## BAlP₂ in R3m, rhombohedral
PW91 results
remark: doubtful
calculated widest gap near the Fermi level: 0.591 eV
calculated gap between filled and empty levels: 0.591 eV

## Ca₂AsBr in P3m1, trigonal
GGA-PBEsol results
remark: doubtful
mean electron mass: 0.28 electron masses

## Hf₄Nb₂CN₅ in P3̄m1, trigonal, O incorporated on the N sublattice (site 3 of 3), 5% O doping
GGA-PBEsol results
lattice constant a: 3.079 Å
lattice constant c: 16.31 Å
mean distance from the doped site to its 6 nearest neighbours: 2.253 Å
change in volume per atom: 0.020 %

## In₃AsSb₂ in P3m1, trigonal
GGA-PBE results
remark: doubtful
density of states within about 0.2 eV of the Fermi level: 0.037 states/eV per atom

## AlSb (aluminum antimonide), slab cut parallel to the (110) plane, film thickness ~13 Å
GGA-PBEsol results
electron affinity: 4.3 eV

## InAlGa₂Sb₄ (indium aluminum gallium antimonide) in Pmm2, orthorhombic
GGA-PBEsol results
volume: 31 Å³ per atom

## WTiSe₄ (tungsten titanium selenide) in P6̄m2, hexagonal
rev-vdW-DF2 results
lattice constant a: 3.382 Å
lattice constant c: 12.90 Å

## tetragonal γ-lithium aluminum oxide, (001) surface, film 7.8 angstroms in thickness
PBE+D3 results
electron affinity: 2.6 eV

## PtSSe in P3̄m1, trigonal, isolated sheet, thickness of 2 layers
PBE+D3(BJ) results
ionization potential: 4.7 eV

## SiGe₂N₄ in P2₁/m, monoclinic
GLLB-SC results
calculated smallest direct gap: 4.754 eV

## Cd₃Br₄Cl₂ in P1̄, triclinic
rev-vdW-DF2 results
mean electron mass: 0.29 electron masses

## ZrTiSe4 in P2/m, sheet, 3 layers
r2SCAN+D3(BJ) results
work function: 5.4 eV

## NiSi (nickel monosilicide) in Pmmn, orthorhombic, (001) surface, film 4.7 angstroms in thickness
r2SCAN meta-GGA results
remark: doubtful: it includes the strain energy of another functional's geometry
surface energy: 1.8 J/m²

## α-cristobalite silica, (100) surface, film 7.6 angstroms in thickness
GGA-PBE results
surface energy: 0.5 J/m²
expt.: SiO2 (amorphous): mean surface energy = 0.259 J/m² (296 K, surface enthalpy, dried precipitated silica gel, heat of solution calorimetry)

## ZrTa₂C₃ (zirconium tantalum carbide) in P3̄m1, trigonal, vanadium incorporated on the Zr sublattice, 1 in every 4 substituted
r2SCAN+rVV10 results
substitution energy: 1.9 eV

## marcasite-type ruthenium diantimonide, (100) surface, film 15.0 angstroms in thickness
GGA-PBEsol results
remark: doubtful: it includes the strain energy of another functional's geometry
surface energy: 1.9 J/m²

## 4H-lead(II) iodide, isolated sheet, thickness of 3 layers
PBE+D3(BJ) results
electron affinity: 3.8 eV

## phi-AgIn2 in I4/mcm
GGA-PBEsol results
lattice constant a: 6.818 Å
lattice constant c: 5.598 Å
density: 8.613 g/cm³
mean distance to the nearest neighbour: 2.889 Å
shortest distance between two atoms: 2.799 Å
expt.: a = 6.883, c = 5.615 Å (CuAl2 type)

## cubic perovskite CsCdBr3 in Pm-3m
GGA-PBEsol results
remark: doubtful
hole mass (harmonic mean over directions): 0.474 m_e

## GaSc₃O₆ (gallium scandium oxide) in R3̄, rhombohedral, neutral Ga-site vacancy, supercell size: 40 atoms
r2SCAN+D3(BJ)-ATM results
net spin moment of the cell: 3 μB
largest spin moment on one atom: 0.385 μB

## B1 tantalum carbide, Mn incorporated on the Ta sublattice, 1 in every 16 substituted
GGA-PBEsol results
density of states within about 0.4 eV of the Fermi level: 0.368 states/eV per atom
spin polarisation near the Fermi level: 6.74 %
net spin moment of the cell: 1.87 μB
largest spin moment on one atom: 2.392 μB

## Nb₃Au₂ intermetallic in I4/mmm, tetragonal, (001) surface, film 22.7 angstroms in thickness
GGA-PBEsol results
surface energy: 1.8 J/m²

## Ni2Al5 in P63/mmc
r2SCAN meta-GGA results
lattice constant a: 7.774 Å
lattice constant c: 7.403 Å

## Ga₃Al₂BP₆ in Cm, monoclinic
GGA-PBE results
hole mass (harmonic mean over directions): 0.277 m_e
shear modulus (Hill average): 57.36 GPa
Young's modulus (Hill average): 141.3 GPa
highest zone-centre vibration of the computed cell: 592.8 cm⁻¹
energy of mixing from GaBP2 and GaAlP2 in the R3m structure: -5.271 meV/atom

## Cd₅Se₄Te in I4̄m2, tetragonal
MACE-MPA-0 (machine-learned potential) results
elastic constant C44: 19.47 GPa

## As₂Se₂S, isolated sheet
DFT-LDA results
mean electron mass: 0.77 electron masses

## HfW₂TiSi₄ (hafnium tungsten titanium silicide) in Pm, monoclinic, Ge incorporated on the Si sublattice (site 1 of 8), 1 in every 16 substituted
r2SCAN meta-GGA results
lattice constant a: 6.107 Å
lattice constant b: 4.025 Å
lattice constant c: 9.800 Å
mean distance from the doped site to its 9 nearest neighbours: 2.659 Å
change in volume per atom: 0.545 %

## MnSeO₃ (manganese selenite) in Pnma, orthorhombic, (100) surface, film 6.0 angstroms in thickness
r2SCAN meta-GGA results
remark: not the ground state
largest spin moment on one atom: 4.531 μB

## AlGaZnO₄ (aluminum gallium zinc oxide) in R3m, rhombohedral, N incorporated on the O sublattice (next to 3 Ga), 25% N doping
mBJ results
net spin moment of the cell: 1 μB
largest spin moment on one atom: 0.601 μB

## Cs₂PdCl₆ (cesium hexachloropalladate(IV)) in Fm3̄m, cubic
GGA-PBEsol results
calculated band gap: 1.4 eV

## chalcopyrite magnesium silicon nitride, (110) surface, film 6.5 angstroms in thickness
HSE06@PBE results
electron affinity: 2.6 eV

## L11 PtCu in R3̄m, rhombohedral, (112̄0) surface, film 5.5 angstroms in thickness
GGA-PBE results
work function: 5.1 eV